Within DFT (r2SCAN), YScRhPt (P4mm) is found to have a cell parameter a of 3.345 Å and a unit cell dimension c of 6.726 Å.
Cl$_{\mathrm{B}}$ in Ta$_{3}$B$_{2}$ (P4/mbm) (substituted fraction x = 1/12) was studied in DFT (r2SCAN), where its cell parameter a equals 6.223 Å, its unit cell dimension c equals 3.312 Å, its average distance from the dopant site to its nearest neighbor equals 2.452 Å and its atomic volume change ΔΩ/Ω$_{0}$ equals 2.073 %.
Al$_{\mathrm{In}}$ in Au$_{5}$In (R32) (substituted fraction x = 1/4) was studied in DFT (r2SCAN), where its cell parameter a equals 5.008 Å, its unit cell dimension c equals 14.85 Å, its doped-site bond distance d$_{avg}$, averaged over the 12 nearest neighbours equals 2.878 Å and its atomic volume change ΔΩ/Ω$_{0}$ equals -1.377 %.
La$_{2}$Ir$_{3}$CuP$_{4}$ (C222) was studied in DFT (r2SCAN), where its cell parameter a equals 6.004 Å, its lattice parameter b equals 6.005 Å and its unit cell dimension c equals 9.473 Å.
Ni substituting for Mo in D019 MoCo3 (P63/mmc) (1 in 6) was studied in DFT (r2SCAN) (remark: doubtful), where its cell parameter a equals 5.042 Å, its unit cell dimension c equals 4.092 Å, its doped-site bond distance d$_{avg}$, averaged over the 12 nearest neighbours equals 2.497 Å and its atomic volume change ΔΩ/Ω$_{0}$ equals -0.779 %.
Within DFT (r2SCAN), Y$_{4}$Cu$_{2}$ZnGa (R-3m) is found to have a cell parameter a of 4.980 Å and a unit cell dimension c of 24.47 Å.
Within DFT (r2SCAN), Mo substituting for Cu (2-fold site) in Cu4O3 (I41/amd) (1 in 16) is found to have a cell parameter a of 5.841 Å, a unit cell dimension c of 9.929 Å, a doped-site bond distance d$_{avg}$, averaged over the 2 nearest neighbours of 1.969 Å and an atomic volume change ΔΩ/Ω$_{0}$ of 2.165 %.
AcCN2F (P21/m) was studied in hybrid DFT (HSE06), where its cell parameter a equals 5.477 Å, its lattice parameter b equals 4.138 Å and its unit cell dimension c equals 6.677 Å.
Within DFT (r2SCAN), Mg$_{3}$Y$_{3}$PtSi$_{2}$ (P31m) is found to have a cell parameter a of 7.238 Å and a unit cell dimension c of 4.240 Å.
Within DFT (r2SCAN), Cd substituting for Al in Ta2AlC MAX phase (P63/mmc) (1 in 8) is found to have a cell parameter a of 3.081 Å, a unit cell dimension c of 14.04 Å, a doped-site bond distance d$_{avg}$, averaged over the 12 nearest neighbours of 2.994 Å and an atomic volume change ΔΩ/Ω$_{0}$ of 1.007 %.
Within DFT (r2SCAN), CsRh$_{2}$As$_{2}$ (I4/mmm) is found to have a cell parameter a of 4.018 Å, a unit cell dimension c of 14.89 Å, a density ρ of 6.748 g/cc, an avg. NN distance r$_{NN}$ of 2.680 Å and a minimum interatomic distance of 2.426 Å.
Within DFT (r2SCAN), In$_{\mathrm{Pd}}$ in Rh$_{7}$Pd (Fm-3m) (substituted fraction x = 1/4) is found to have a cell parameter a of 7.660 Å, a doped-site bond distance d$_{avg}$, averaged over the 12 nearest neighbours of 2.734 Å and an atomic volume change ΔΩ/Ω$_{0}$ of 0.976 %.
TaNbCo$_{3}$Cu (R3m) was studied in DFT (r2SCAN), where its cell parameter a equals 4.791 Å and its unit cell dimension c equals 11.44 Å.
Within DFT-PBEsol, B$_{\mathrm{C}}$ in AgCNS (C2/c) (substituted fraction x = 1/8) is found to have a cell parameter a of 9.159 Å, a lattice parameter b of 7.751 Å, a unit cell dimension c of 7.747 Å, an average distance from the dopant site to its nearest neighbor of 1.273 Å and an atomic volume change ΔΩ/Ω$_{0}$ of -1.606 %.
A (100)-oriented film of HfMn$_{2}$P$_{2}$ (around 8 Å in thickness, indices relative to the ordered structure's axes) was studied in DFT-PBEsol, where its cell parameter a equals 3.804 Å, its lattice parameter b equals 8.869 Å, its avg. NN distance r$_{NN}$ equals 2.307 Å and its height difference Δz between the highest and lowest atoms equals 5.872 Å.
A 2D form of ordered Hf$_{0.6}$Ti$_{0.4}$S$_{2}$ was studied in DFT (r2SCAN), where its cell parameter a equals 3.573 Å, its lattice parameter b equals 15.51 Å and its height difference Δz between the highest and lowest atoms equals 2.932 Å.